DFT results

rev-vdW-DF2 run on Ru(CO)3 adsorbed on Al/Ru-terminated RuAl(110) finished: shortest Ru-Al distance (adsorbate Ru, surface Al) = 2.46 Å, shortest Ru(adsorbate)–Ru(surface) bond length = 2.72 Å, shortest C-Ru distance (adsorbate C, surface Ru) = 1.99 Å, shortest C-Al distance (adsorbate C, surface Al) = 2.29 Å, shortest O-Ru distance (adsorbate O, surface Ru) = 2.27 Å, longest Ru-C bond length in the adsorbate = 2.43 Å